rev-vdW-DF2 gives one B atom filling a single Ti vacancy 1.1 Å beneath the Si/Ti-terminated (0001) facet of Ti5Si3 (relaxed B position: off-site) (remark: this method missed its lab check on pure metals) a substitution energy of B for Ti (B referenced to gas-phase BH3 minus 3/2 H2, Ti to solid Ti) of 1.88 eV and an E_segr from a like site at 3.8 Å depth to this site (negative if exothermic) of 0.02 eV.

a collision-limit estimate on ωB97M(2)//PBE0-D3(BJ) predicts that the gas-phase reaction BiI3 → BiI2 + I (remark: not checked against measurements) has an upper-bound log10 k(p→∞) at 200 °C, with k in s⁻¹ of -3.2, an upper-bound log10 k(p→∞) at 300 °C, with k in s⁻¹ of 0.4 and an upper-bound log10 k(p→∞) at 400 °C, with k in s⁻¹ of 2.8.

r²SCAN+rVV10//rev-vdW-DF2 gives the conversion of adsorbed Rh(CH2CHCH2)2 and adsorbed oxygen into adsorbed Rh(CH2CHCH2)(CH2CHCH) and adsorbed OH on Rh(211) (remark: the same calculation in rev-vdW-DF2 missed its lab check; the slab's lower magnetic state isn't used) a barrier height from the separately adsorbed reactants of 1.45 eV.

HSE06 predicts that a C vacancy with 4 N in place of 4 Si beside it near the interface of SiO2 on the polar faces of 4H-SiC (depth 3.8 Å in the 4H-SiC, SiO2 on Si-face (0001), interface 1) (remark: one site in one model; this method missed its lab check) has an isotropic N-14 hyperfine coupling constant of the atom with the largest spin density, charge state +3 of 41.8 MHz.